Computed values

| crystal | system | method | remark | result |
|---|---|---|---|---|
| amorphous In-Ga-O with In:Ga = 1:2 | O atom (bonded to 1 In and 2 Ga; 3.10 Å from the defect) (the higher in coupling of 2 such) at an O vacancy (charge 0; the missing O was bonded to 2 In and 1 Ga; nearest metals Ga at 1.4 Å, In at 2.1 Å, In at 2.5 Å, Ga at 2.9 Å and Ga at 3.3 Å) | LAK on r2SCAN geometries | such values missed their lab check; a learned potential made the glass | ¹⁷O NMR quadrupolar coupling parameter C_Q 3.95 MHz |
| amorphous Ga-Zn-O with Ga:Zn = 2:1 | O atom (bonded to 2 Ga and 1 Zn; 2.90 Å from the defect) at interstitial H (charge -1; as H on metal; nearest metals Zn at 1.7 Å, Zn at 1.7 Å, Ga at 2.5 Å, Ga at 3.1 Å and Ga at 3.3 Å) | HSE06 on r2SCAN geometries | such values missed their lab check; a learned potential made the glass; usually not the lowest form at this charge; includes a lasting rearrangement of the glass | ¹⁷O NMR quadrupolar coupling parameter C_Q 5.80 MHz |
| amorphous In-Ga-O with In:Ga = 2:1 | O atom (bonded to 3 In and 1 Ga at 2.00 to 2.22 Å), defect-free quenched configuration #5 | r2SCAN with semicore states | such values missed their lab check; a learned potential made the glass | ¹⁷O NMR quadrupolar coupling parameter C_Q -2.04 MHz |
| amorphous phase of InGaZnO4 (3 K/ps quench) | O atom (bonded to 2 In and 1 Zn at 1.87 to 2.10 Å), defect-free quenched configuration #6 | r2SCAN with semicore states | such values missed their lab check; a learned potential made the glass | ¹⁷O NMR quadrupolar coupling parameter C_Q 3.55 MHz |
| a-InGaZnO (In:Ga:Zn = 5:1:3) | O atom (bonded to 3 In and 1 Zn; 3.38 Å from the defect) at an O vacancy (charge 0; the missing O was bonded to 2 In and 2 Zn; nearest metals Zn at 1.6 Å, Zn at 1.7 Å, In at 2.0 Å, In at 2.3 Å and Ga at 3.3 Å) | LAK on r2SCAN geometries | such values missed their lab check; a learned potential made the glass; the structure isn't a minimum in HSE06 | ¹⁷O NMR quadrupolar coupling parameter C_Q 1.82 MHz |
| amorphous In-Zn-O with In:Zn = 1:3 | O atom (bonded to 4 Zn; 3.47 Å from the defect) at an O vacancy (charge +2; the missing O was bonded to 4 Zn; nearest metals Zn at 1.8 Å, Zn at 1.9 Å, Zn at 2.0 Å, Zn at 2.1 Å and Zn at 3.0 Å) | LAK on r2SCAN geometries | such values missed their lab check; a learned potential made the glass | ¹⁷O NMR quadrupolar coupling parameter C_Q 2.63 MHz |
| a-InGaZnO (In:Ga:Zn = 3:2:1) | O atom (bonded to 2 In and 2 Ga; 3.62 Å from the defect) at interstitial H (charge -1; as H on metal; nearest metals In at 1.8 Å, Ga at 2.4 Å, Ga at 2.9 Å, In at 2.9 Å and Zn at 3.0 Å) | HSE06 on r2SCAN geometries | such values missed their lab check; a learned potential made the glass; usually not the lowest form at this charge | ¹⁷O NMR quadrupolar coupling parameter C_Q 2.76 MHz |
| a-InGaZnO (In:Ga:Zn = 2:3:1) | O atom (neighbours Ga at 1.82 Å (which has 5 O), Ga at 1.86 Å (5 O), In at 2.07 Å (5 O); 3.01 Å from the defect) at an O vacancy (charge 0; the missing O was bonded to 1 In and 2 Ga; nearest metals Ga at 1.6 Å, Ga at 1.6 Å, In at 2.3 Å, Ga at 3.5 Å and Ga at 3.8 Å) | HSE06 on r2SCAN geometries | such values missed their lab check; a learned potential made the glass; the sign means little, as η is near 1 | ¹⁷O NMR quadrupolar coupling parameter C_Q 4.84 MHz; η (EFG) 0.86 |
| amorphous Ga-Zn-O with Ga:Zn = 5:1 | O atom (bonded to 3 Ga; 2.21 Å from the defect) at an O vacancy (charge +2; the missing O was bonded to 4 Ga; nearest metals Ga at 2.0 Å, Ga at 2.1 Å, Ga at 2.3 Å, Ga at 2.4 Å and Ga at 3.6 Å) | HSE06 on r2SCAN geometries | such values missed their lab check; a learned potential made the glass | ¹⁷O NMR quadrupolar coupling parameter C_Q 6.74 MHz |
| a-InGaZnO (In:Ga:Zn = 1:2:1) | O atom (bonded to 3 In and 1 Ga; 3.57 Å from the defect) at an O vacancy holding one H (charge -1; as H on metal; the missing O was bonded to 1 In and 2 Zn; nearest metals Zn at 1.7 Å, Zn at 1.9 Å, In at 2.3 Å, Ga at 3.3 Å and Ga at 3.7 Å) | LAK on r2SCAN geometries | such values missed their lab check; a learned potential made the glass; metals trap two of the electrons, and in HSE06 such forms are almost never as stable as charge +1 | ¹⁷O NMR quadrupolar coupling parameter C_Q 1.80 MHz |
| a-InGaZnO (In:Ga:Zn = 3:1:2) | O atom (bonded to 1 In and 3 Zn; 3.57 Å from the defect) at interstitial H (charge +1; as a hydroxyl; nearest metals In at 2.4 Å, In at 2.4 Å, Ga at 2.4 Å, Zn at 2.6 Å and Zn at 3.2 Å) | LAK on r2SCAN geometries | such values missed their lab check; a learned potential made the glass | ¹⁷O NMR quadrupolar coupling parameter C_Q -2.63 MHz |
| a-InGaZnO (In:Ga:Zn = 2:1:2) | O atom (bonded to 2 Ga and 2 Zn at 1.91 to 2.16 Å), defect-free quenched configuration #7 | LAK on r2SCAN geometries | such values missed their lab check; a learned potential made the glass | ¹⁷O NMR quadrupolar coupling parameter C_Q 1.68 MHz |
| amorphous In-Ga oxide (In:Ga = 1:1) | O atom (bonded to 2 In and 2 Ga; to 1 In and 2 Ga without the defect; 4.00 Å from the defect) at interstitial H (charge +1; as a hydroxyl; nearest metals Ga at 2.5 Å, In at 2.7 Å, In at 2.7 Å, Ga at 2.8 Å and In at 3.1 Å) | LAK on r2SCAN geometries | such values missed their lab check; a learned potential made the glass | ¹⁷O NMR quadrupolar coupling parameter C_Q 3.35 MHz |
| a-InGaZnO (In:Ga:Zn = 1:4:1) | O atom (bonded to 3 Ga and 1 Zn; to 2 Ga and 1 Zn without the defect; 3.65 Å from the defect) at an O vacancy holding two H (charge +2; as one H on metal and a hydroxyl; the missing O was bonded to 3 Ga; nearest metals Ga at 1.5 Å, Zn at 2.9 Å, Ga at 3.0 Å, Ga at 3.0 Å and Ga at 3.0 Å) | HSE06 on r2SCAN geometries | such values missed their lab check; a learned potential made the glass; includes a lasting rearrangement of the glass | ¹⁷O NMR quadrupolar coupling parameter C_Q 4.08 MHz |
| amorphous In-Ga-O with In:Ga = 1:5 | O atom (bonded to 2 Ga at 1.78 Å), defect-free quenched configuration #6 | r2SCAN with semicore states | such values missed their lab check; a learned potential made the glass | ¹⁷O NMR quadrupolar coupling parameter C_Q -5.79 MHz |
| a-InGaZnO (In:Ga:Zn = 3:1:1) | O atom (bonded to 2 In and 2 Zn; 2.96 Å from the defect) at an O vacancy (charge 0; the missing O was bonded to 3 In and 1 Zn; nearest metals In at 2.0 Å, In at 2.1 Å, Zn at 2.5 Å, In at 2.7 Å and Zn at 2.9 Å) | LAK on r2SCAN geometries | such values missed their lab check; a learned potential made the glass; it may ionize in a larger cell | ¹⁷O NMR quadrupolar coupling parameter C_Q 2.98 MHz |
| amorphous In-Ga-Zn oxide (In:Ga:Zn = 1:3:6) | O atom (bonded to 2 Ga and 1 Zn; 2.90 Å from the defect) at an O vacancy holding one H (charge -1; as H on metal; the missing O was bonded to 1 Ga and 3 Zn; nearest metals Zn at 1.5 Å, Ga at 1.7 Å, Zn at 2.0 Å, Zn at 2.3 Å and Ga at 3.4 Å) | r2SCAN | such values missed their lab check; a learned potential made the glass; metals trap two of the electrons, and in HSE06 such forms are almost never as stable as charge +1 | ¹⁷O NMR quadrupolar coupling parameter C_Q 5.93 MHz; η (EFG) 0.41 |
| amorphous Ga-Zn-O with Ga:Zn = 1:5 | O atom (bonded to 5 Zn; to 4 Zn without the defect; 3.26 Å from the defect) at an O vacancy (charge 0; the missing O was bonded to 1 Ga and 3 Zn; nearest metals Zn at 1.5 Å, Zn at 1.6 Å, Zn at 1.6 Å, Ga at 2.6 Å and Zn at 3.2 Å) | HSE06 on r2SCAN geometries | such values missed their lab check; a learned potential made the glass | ¹⁷O NMR quadrupolar coupling parameter C_Q 1.70 MHz |
| amorphous In-Zn-O with In:Zn = 1:1 | O atom (bonded to 3 In and 1 Zn at 1.93 to 2.18 Å), defect-free quenched configuration #7 | r2SCAN with semicore states | such values missed their lab check; a learned potential made the glass; the sign means little, as η is near 1 | ¹⁷O NMR quadrupolar coupling parameter C_Q -1.79 MHz |
| amorphous In2O3 | O atom (bonded to 4 In; 2.61 Å from the defect) at interstitial H (charge +1; as a hydroxyl; nearest metals In at 2.5 Å, In at 2.6 Å, In at 2.7 Å, In at 2.8 Å and In at 3.0 Å) | LAK on r2SCAN geometries | such values missed their lab check; a learned potential made the glass | ¹⁷O NMR quadrupolar coupling parameter C_Q 2.30 MHz |
| amorphous In-Zn oxide (In:Zn = 2:1) | O atom (bonded to 4 In at 2.07 to 2.22 Å), defect-free, quenched sample 4 | r2SCAN with semicore states | such values missed their lab check; a learned potential made the glass; the sign means little, as η is near 1 | ¹⁷O NMR quadrupolar coupling parameter C_Q 1.37 MHz |
| amorphous In-Zn-O with In:Zn = 5:1 | O atom (bonded to 3 In and 1 Zn; 3.67 Å from the defect) at an O vacancy holding one H (charge +1; as H on metal; the missing O was bonded to 4 In; nearest metals In at 2.0 Å, In at 2.4 Å, In at 2.4 Å, In at 2.9 Å and In at 3.4 Å) | HSE06 on r2SCAN geometries | such values missed their lab check; a learned potential made the glass | ¹⁷O NMR quadrupolar coupling parameter C_Q 1.52 MHz |
| a-InGaZnO (In:Ga:Zn = 1:3:2) | O atom (bonded to 1 In, 1 Ga and 2 Zn; 2.62 Å from the defect) at an O vacancy holding two H (charge 0; as two H on metals; the missing O was bonded to 2 Ga and 2 Zn; nearest metals Zn at 1.9 Å, Ga at 2.0 Å, Ga at 2.1 Å, Zn at 2.4 Å and Zn at 3.4 Å) | LAK on r2SCAN geometries | such values missed their lab check; a learned potential made the glass | ¹⁷O NMR quadrupolar coupling parameter C_Q -2.72 MHz |
| a-InGaZnO (In:Ga:Zn = 4:1:1) | O atom (bonded to 3 In; to 3 In and 1 Ga without the defect; 2.87 Å from the defect) at an O vacancy with one H 4.2 Å away (charge -1; as H on metal; the missing O was bonded to 1 In and 2 Ga; the metals nearest to the vacant site are Zn at 1.7 Å, In at 1.8 Å, In at 2.3 Å, In at 2.4 Å and Ga at 3.5 Å) | HSE06 on r2SCAN geometries | such values missed their lab check; a learned potential made the glass; metals trap two of the electrons, and in HSE06 such forms are almost never as stable as charge +1; the sign means little, as η is near 1 | ¹⁷O NMR quadrupolar coupling parameter C_Q 3.35 MHz |